HSE06 + SOC gives holes in tetragonal MgBaSi [P4/nmm] a Seebeck coefficient S at T = 300 K and doping concentration 1e+18 cm⁻³ of 14 μV K⁻¹, a Seebeck coefficient S at T = 300 K and doping concentration 1e+19 cm⁻³ of 14 μV K⁻¹, a Seebeck coefficient S at T = 300 K and doping concentration 1e+20 cm⁻³ of 18 μV K⁻¹ and a Seebeck coefficient S at T = 300 K and doping concentration 1e+21 cm⁻³ of 24 μV K⁻¹.